We ran r2SCAN on rhombohedral Na6OBr4 [No. 167] and found that its hole effective mass along c is 0.81 m0.
We ran r2SCAN on rhombohedral TaNb6Ge [No. 166] and found that its λ_dip (reflectance) is 440 nm and its dip reflectance is 49 %.